{"compound": "orthorhombic CaGe₂Ni", "space_group": "Cmcm", "system": "relaxed using the r2SCAN functional, c the shortest axis and b the longest", "method": "LAK", "areal ballistic conductance for transport normal to the (001) plane [×10¹⁵ S/m²]": 0.632, "areal ballistic conductance for transport normal to the (100) plane [×10¹⁵ S/m²]": 0.526, "areal ballistic conductance for transport normal to the (010) plane [×10¹⁵ S/m²]": 0.430, "areal ballistic conductance for transport normal to the (110) plane [×10¹⁵ S/m²]": 0.529, "areal ballistic conductance for transport normal to the (101) plane [×10¹⁵ S/m²]": 0.582, "areal ballistic conductance for transport normal to the (011) plane [×10¹⁵ S/m²]": 0.624}
{"compound": "cubic Rh₃Ti", "space_group": "Pm3̄m", "method": "LAK", "remark": "not checked against measurements", "areal ballistic conductance for transport normal to the (001) plane [×10¹⁵ S/m²]": 1.03, "areal ballistic conductance for transport normal to the (110) plane [×10¹⁵ S/m²]": 1.02, "areal ballistic conductance for transport normal to the (111) plane [×10¹⁵ S/m²]": 1.05, "direction-averaged specific Sharvin conductance [×10¹⁵ S/m²]": 1.03}
{"compound": "tetragonal Al₃Ru₂", "space_group": "I4/mmm", "method": "LAK", "remark": "not checked against measurements", "areal ballistic conductance for transport normal to the (001) plane [×10¹⁵ S/m²]": 0.285, "areal ballistic conductance for transport normal to the (100) plane [×10¹⁵ S/m²]": 0.485, "areal ballistic conductance for transport normal to the (110) plane [×10¹⁵ S/m²]": 0.510, "areal ballistic conductance for transport normal to the (101) plane [×10¹⁵ S/m²]": 0.478, "areal ballistic conductance for transport normal to the (111) plane [×10¹⁵ S/m²]": 0.507, "direction-averaged specific Sharvin conductance [×10¹⁵ S/m²]": 0.439}
{"compound": "NbBe12", "space_group": "I4/mmm", "system": "r2SCAN structure", "method": "DFT-HSE06", "areal ballistic conductance for transport normal to the (001) plane [×10¹⁵ S/m²]": 0.583, "areal ballistic conductance for transport normal to the (100) plane [×10¹⁵ S/m²]": 0.380, "areal ballistic conductance for transport normal to the (110) plane [×10¹⁵ S/m²]": 0.400, "areal ballistic conductance for transport normal to the (101) plane [×10¹⁵ S/m²]": 0.540, "areal ballistic conductance for transport normal to the (111) plane [×10¹⁵ S/m²]": 0.512}
{"compound": "MgGa2", "space_group": "Pbam", "system": "r2SCAN structure, axes c < a < b", "method": "DFT-HSE06", "areal ballistic conductance for transport normal to the (111) plane [×10¹⁵ S/m²]": 0.510}
{"compound": "LaPdSn2", "space_group": "Cmcm", "system": "r2SCAN structure, axes a < c < b", "method": "r2SCAN+SOC", "areal ballistic conductance for transport normal to the (111) plane [×10¹⁵ S/m²]": 0.420}
{"compound": "delta-dinickel silicide", "method": "RPBE", "remark": "not checked against measurements", "areal ballistic conductance for transport normal to the (111) plane [×10¹⁵ S/m²]": 0.633, "direction-averaged specific Sharvin conductance [×10¹⁵ S/m²]": 0.624}
{"compound": "hexagonal close-packed sodium", "system": "r²SCAN geometry", "method": "DFT-PBEsol", "areal ballistic conductance for transport normal to the (0001) plane [×10¹⁵ S/m²]": 0.525, "areal ballistic conductance for transport normal to the (101̄0) plane [×10¹⁵ S/m²]": 0.525, "areal ballistic conductance for transport normal to the (112̄0) plane [×10¹⁵ S/m²]": 0.525, "areal ballistic conductance for transport normal to the (101̄1) plane [×10¹⁵ S/m²]": 0.525}
{"compound": "hafnium lead carbide MAX phase", "method": "TASK", "remark": "not checked against measurements", "areal ballistic conductance for transport normal to the (0001) plane [×10¹⁵ S/m²]": 0.252, "areal ballistic conductance for transport normal to the (101̄0) plane [×10¹⁵ S/m²]": 0.678, "areal ballistic conductance for transport normal to the (112̄0) plane [×10¹⁵ S/m²]": 0.684, "areal ballistic conductance for transport normal to the (101̄1) plane [×10¹⁵ S/m²]": 0.670, "direction-averaged specific Sharvin conductance [×10¹⁵ S/m²]": 0.573}
{"compound": "orthorhombic PbSr", "space_group": "Cmcm", "system": "relaxed using the r2SCAN functional, c the shortest axis and b the longest", "method": "LAK", "areal ballistic conductance for transport normal to the (001) plane [×10¹⁵ S/m²]": 0.246, "areal ballistic conductance for transport normal to the (100) plane [×10¹⁵ S/m²]": 0.207, "areal ballistic conductance for transport normal to the (010) plane [×10¹⁵ S/m²]": 0.144, "areal ballistic conductance for transport normal to the (110) plane [×10¹⁵ S/m²]": 0.208, "areal ballistic conductance for transport normal to the (101) plane [×10¹⁵ S/m²]": 0.240, "areal ballistic conductance for transport normal to the (011) plane [×10¹⁵ S/m²]": 0.236}
{"compound": "cubic Au₃Cd", "space_group": "Pm3̄m", "system": "r²SCAN geometry", "method": "DFT-HSE06", "areal ballistic conductance for transport normal to the (001) plane [×10¹⁵ S/m²]": 0.823, "areal ballistic conductance for transport normal to the (110) plane [×10¹⁵ S/m²]": 0.869, "areal ballistic conductance for transport normal to the (111) plane [×10¹⁵ S/m²]": 0.841}
{"compound": "YAl2Si2", "space_group": "P-3m1", "system": "r2SCAN structure", "method": "DFT-r2SCAN", "areal ballistic conductance for transport normal to the (0001) plane [×10¹⁵ S/m²]": 0.146, "areal ballistic conductance for transport normal to the (101̄0) plane [×10¹⁵ S/m²]": 0.522, "areal ballistic conductance for transport normal to the (112̄0) plane [×10¹⁵ S/m²]": 0.528, "areal ballistic conductance for transport normal to the (101̄1) plane [×10¹⁵ S/m²]": 0.464}
{"compound": "orthorhombic B₂RuY", "space_group": "Pnma", "system": "r2SCAN-relaxed structure, b < a < c", "method": "LAK", "areal ballistic conductance for transport normal to the (111) plane [×10¹⁵ S/m²]": 0.347}
{"compound": "tetragonal Ni₂Si₂Y", "space_group": "I4/mmm", "method": "DFT-HSE06", "remark": "not checked against measurements", "areal ballistic conductance for transport normal to the (001) plane [×10¹⁵ S/m²]": 0.831, "areal ballistic conductance for transport normal to the (100) plane [×10¹⁵ S/m²]": 0.664, "areal ballistic conductance for transport normal to the (110) plane [×10¹⁵ S/m²]": 0.635, "areal ballistic conductance for transport normal to the (101) plane [×10¹⁵ S/m²]": 0.715, "areal ballistic conductance for transport normal to the (111) plane [×10¹⁵ S/m²]": 0.665, "direction-averaged specific Sharvin conductance [×10¹⁵ S/m²]": 0.735}
{"compound": "orthorhombic Pb₅Sc₆", "space_group": "Ibam", "system": "relaxed using the r2SCAN functional, c the shortest axis and b the longest", "method": "DFT-r2SCAN", "areal ballistic conductance for transport normal to the (111) plane [×10¹⁵ S/m²]": 0.176}
{"compound": "tetragonal InLu₂Pd₂", "space_group": "P4/mbm", "system": "r²SCAN geometry", "method": "r2SCAN+SOC", "areal ballistic conductance for transport normal to the (001) plane [×10¹⁵ S/m²]": 0.396, "areal ballistic conductance for transport normal to the (100) plane [×10¹⁵ S/m²]": 0.320, "areal ballistic conductance for transport normal to the (110) plane [×10¹⁵ S/m²]": 0.304, "areal ballistic conductance for transport normal to the (101) plane [×10¹⁵ S/m²]": 0.420, "areal ballistic conductance for transport normal to the (111) plane [×10¹⁵ S/m²]": 0.416}